Computed values

Compound, System, Method, Remark, Lower limit of log10 of the uptake-rate selectivity for Cl-terminated SiGe over SiO2 at 400 °C, Lower limit of log10 of the uptake-rate selectivity for Cl-terminated SiGe over SiO2 at 500 °C, Lower limit of log10 of the uptake-rate selectivity for Cl-terminated SiGe over SiO2 at 600 °C, Upper bound on the base-10 logarithm of the ratio of the uptake rate on chlorine-passivated SiGe to that on SiO2 at 400 °C, Upper bound on the base-10 logarithm of the ratio of the uptake rate on chlorine-passivated SiGe to that on SiO2 at 500 °C, Upper bound on the base-10 logarithm of the ratio of the uptake rate on chlorine-passivated SiGe to that on SiO2 at 600 °C
"Si0.5Ge0.5(100)-(2×1), with one Cl on each dimer atom versus amorphous SiO2 with 4.1 OH per nm²", "initial uptake of AsH3 with no inhibitor, 10 Pa precursor partial pressure", transition-state theory on r2SCAN+rVV10 (no better than guessing on published processes), "this method missed its lab check on sticking probabilities; first steps on ideal surfaces, not a film's selectivity; one patch of a glass that a learned potential made; the limits are for a further step that takes 1 s or no time; the slab has a lower form; this approach missed its lab check on selectivity", 6.9, 6.0, 5.3, 10.8, 9.4, 8.3